Calculated properties

Formula  Space group  System  Theory  Remark  ΔH_f [eV/atom]  lab value
Tl2MnCoBr6  P-3m1  -  PBE  -  -0.7  -
CuIn  R-3m  -  LDA  doubtful: it includes the strain energy of another functional's geometry  0.2  -
Li2Cl3  R-3c  -  LAK  doubtful: it includes the strain energy of another functional's geometry  -1.5  -
InAl3O6  Cm  -  PBEsol  -  -2.6  -
Mg2Mn3AlTe8  R-3m  -  vdW-DF-cx  doubtful: it includes the strain energy of another functional's geometry  -0.3  -
Ir2TlGe2  P-3m1  -  TPSS  doubtful: it includes the strain energy of another functional's geometry  0.1  -
In3Ga2AlAs6  Cm  -  r2SCAN  doubtful: it includes the strain energy of another functional's geometry  -0.4  -
IrNiGeSi  Pm  -  PBEsol  -  -0.5  -
WReS2Se2  P3m1  -  PBE  doubtful: it includes the strain energy of another functional's geometry  -0.4  -
TiMoNi4  F-43m  -  PET-OMat-S (machine-learned potential)  -  -0.1  -
TaWMoP3  P-6m2  P-6m2 order with 0% unlike pairs  PBE  doubtful: it includes the strain energy of another functional's geometry  -0.7  -
ScLa2InO6  R3  -  r2SCAN  -  -3.3  -
TaHfC2  P-6m2  -  PET-OMat-S (machine-learned potential)  -  -0.6  -
Mo6CoCu  Pm-3  -  MACE-MPA-0 (machine-learned potential)  -  0.1  -
rock salt chromium(III) nitride  Fm-3m  -  PBE  not the ground state  -0.4  formation enthalpy = -0.64 eV/atom (fcc, 298 K)
Cu2Cl3  R-3c  -  revPBE  doubtful: it includes the strain energy of another functional's geometry  -0.3  -